Calculated properties

formula & space group & theory & remark & polycrystalline shear modulus in the Voigt-Reuss-Hill approximation [GPa] & aggregate Young's modulus Y (VRH) [GPa] & elastic tensor component C11 [GPa] & elastic tensor component C12 [GPa] & elastic tensor component C13 [GPa] & elastic tensor component C33 [GPa] \\
\hline
zirconium germanate (ZrGeO4) & I-4m2 & rigid-ion Morse (force field) & doubtful: it relaxed to a cell whose proportions differ from the given one's by over 8% & 82.69 & 220.1 & 437.2 & 125.2 & 143.6 & 285.5 \\